1. cubic BaZn3P3 [Pm-3n]: r²SCAN B_0 68 GPa
2. orthorhombic Ca2AgBiS4 [Fmm2]: r²SCAN B_0 53 GPa
3. tetragonal PdPt3Zn4 [I4/mmm]: r²SCAN B_0 188 GPa
4. hexagonal DyCuSn [P6_3mc]: r²SCAN B_0 86 GPa
5. GdReB4 [Pbam]: r²SCAN B_0 234 GPa
6. orthorhombic barium metaniobate [C222_1]: r²SCAN B_0 97 GPa
7. tetragonal lead fluoride iodide [P4/nmm]: r2SCAN+rVV10 B_0 27 GPa
8. tetragonal Hf2Pd2Cu2InAl [P-4m2]: r²SCAN B_0 153 GPa
9. rhombohedral NaNiAsO4 [R-3]: r2SCAN+U B_0 79 GPa
10. orthorhombic Sc2SnP [Cmcm]: r²SCAN B_0 84 GPa
11. monoclinic YCoAl11 [C2/m]: r²SCAN B_0 97 GPa
12. monoclinic CaV2O4 [P2_1/c]: r2SCAN+U B_0 183 GPa
13. hexagonal Mg3RuPd2Ga3 [P-62m]: r²SCAN B_0 105 GPa
14. hexagonal Sc3Ru3GeP2 [P-62m]: r²SCAN B_0 179 GPa
15. rhombohedral GaZr4S8 [R-3m]: r2SCAN+rVV10 B_0 26 GPa
16. hexagonal Ti4InPN2 [P-6m2]: r²SCAN B_0 171 GPa